{"formula": "cristobalite-type boron arsenate", "case": "neutral As vacancy, supercell of 30 atoms", "xc": "r2SCAN", "mean outward NN displacement Δr around the defect [angstrom]": -0.297, "largest atomic shift in the host crystal [angstrom]": 1.015}
{"formula": "ordered Ge0.5Si0.5O2(001) surface", "sg": "No. 14", "case": "film thickness 9.4 Å", "xc": "PBE", "valence band maximum below the vacuum level [eV]": 7.13}